ordered Sn$_3$Te$_{0.5}$Se$_{0.5}$ (Pmmm), 1/1 superlattice by HSE06 (remark: doubtful: it includes the strain energy of another functional's geometry) => formation enthalpy -0.1 eV/atom
ZrScAl (P3m1), 2/2 superlattice by GGA-PBEsol => calculated band-gap energy 0.0 eV
Ti$_2$Rh (C2/m) by r²SCAN => volume per atom 16 Å³/atom
In2Se (R-3m) by HISS => calculated band-gap energy 0.0 eV
ordered Ba$_{0.25}$Sr$_{0.75}$InP (I4mm) by PET-MAD-S 1.6 (machine-learned potential) => volume per atom 30 Å³/atom
YIrAs (I4$_1$md) by GGA-PBEsol => volume per atom 20 Å³/atom
AgAuCu$_4$ (Amm2), 1/1 superlattice by HSE06 (remark: doubtful: it includes the strain energy of another functional's geometry) => formation enthalpy 0.0 eV/atom
SrNiPdGaSi (Pma2), 2 + 2 superlattice by AM05 => density of states within about 0.4 eV of the Fermi energy 0.604 states/eV per atom
ordered Mg$_{0.75}$Zn$_{0.25}$Se$_{0.5}$S$_{0.5}$ (Cmm2), 1/1 superlattice by HSE06 => Se–neighbour distance averaged over the 4 closest atoms 2.529 Å
ordered CdSe$_{0.5}$S$_{0.5}$ (P3m1), 3/3 superlattice by r²SCAN => compression modulus 56 GPa
VNiGe (P-6m2) by LDA => density of states within about 0.4 eV of the Fermi energy 1.010 states/eV per atom
Zr$_6$Al$_2$BC (Fm-3m), 1/1 superlattice by PET-OMat-S (machine-learned potential) => G$_{Hill}$ 82.24 GPa, Hill Young's modulus E$_H$ 202.4 GPa, Poisson's ratio ν$_H$ in the Hill approximation 0.230, longitudinal sound speed in the polycrystalline material 6.571 km/s, polycrystalline shear wave velocity 3.889 km/s, Debye temperature from elastic constants 480.1 K
CsTbS$_2$ (R-3m) by GGA-PBEsol => total magnetic moment per atom 1.5 μB per atom
NbMoNi$_6$ (P-6m2), 1/1 superlattice by GGA-PBEsol => volume per atom 12 Å³/atom
BiSeI (P6$_3$mc) by LDA => harmonic mean of the directional hole effective masses 1.087 m₀, G$_{Hill}$ 15.44 GPa, Hill Young's modulus E$_H$ 39.67 GPa, c$_{11}$ 57.42 GPa, c$_{12}$ 24.96 GPa, c$_{13}$ 19.50 GPa
TaNi$_4$Zn (F-43m) by PBEsol+DMFT => highest long-lived on-site d-electron moment in the paramagnetic (PM) phase 0.073 Bohr magnetons, highest instantaneous on-site magnetic moment of the d electrons 1.016 Bohr magnetons, mass enhancement m*/m 1.344